Simulation summary

Compound	Space group	Case	Method	Remark	Result
In5NP3As	Imm2, no. 44	under uniaxial strain of -1% in the [100] direction	PBEsol	without LO-TO splitting	highest Γ-point phonon frequency 395 1/cm
Zr3S3Se2Te	Cm, no. 8	+1.5% (001) biaxial strain	r²SCAN+D3(BJ)-ATM	-	volume 26 A^3/atom
Cs2LiBiCl6	Fm-3m, no. 225	at the lattice parameters of Cs2LiYCl6	PBEsol	-	theoretical min. direct gap 3.947 eV
ordered Mg0.75Cd0.25S	P-43m, no. 215	-2.25% axial strain along [001] at fixed cross-section	HSEsol	-	theoretical energy gap 3.8 eV
In2ZrCl6	P-3m1, no. 164	-	r2SCAN	-	mean clamped-ion dielectric constant 3.840; n_∞ (orientational average) 1.960
SrSiAs2	I-42d, no. 122	-	r2SCAN	-	volume 25 A^3/atom
thortveitite (Sc2Si2O7)	-	+3% (100) biaxial strain	PET-OMat-S (machine-learned potential)	-	strain energy per atom 15.90 meV per atom; half-trace of the in-plane stress tensor (compression negative) 7.168 GPa
InSn3	I4/mmm, no. 139	-	MACE-MPA-0 (machine-learned potential)	-	formation energy per atom 0.0 eV per atom
MnFeS2	P-4m2, no. 115	-	N12-SX	doubtful	theoretical energy gap 0.0 eV
BeCdGe2As4	I-4, no. 82	under uniaxial strain of +1% in the [001] direction	HSE06	-	theoretical min. direct gap 1.051 eV; strain energy per atom 0.568 meV per atom; applied uniaxial stress (σ > 0 for tension) 0.818 GPa
ordered Ge0.5Si1.5C3	Cm, no. 8	at p = 10 GPa	r2SCAN	-	length of lattice vector a 16.54 angstrom; lattice parameter b 2.779 angstrom; cell parameter along the c axis 4.195 angstrom; theoretical density 4.064 g/cm^3; mean nearest-neighbor separation 1.695 angstrom
LiYPtSi	F-43m, no. 216	-	HSE06	-	theoretical energy gap 1.3 eV
IrPdNi2Ge2	P4mm, no. 99	-	MACE-MPA-0 (machine-learned potential)	-	volume 14 A^3/atom
ordered PbGe0.25Sn0.75	Cmm2, no. 35	under uniaxial strain of +2.4% in the [001] direction	mBEEF	-	electronic density of states near the Fermi level (within about 0.2 eV) 0.196 states/eV per atom
ordered Sn0.25Ge0.75	I-42d, no. 122	-	PET-OMAD-S (machine-learned potential)	-	lowest zone-center optical phonon frequency (negative if imaginary) 51.98 1/cm
ZrP2O6F2	P-3m1, no. 164	-	HSE06+D3(BJ)	-	lowest zone-center optical phonon frequency (negative if imaginary) 37.95 1/cm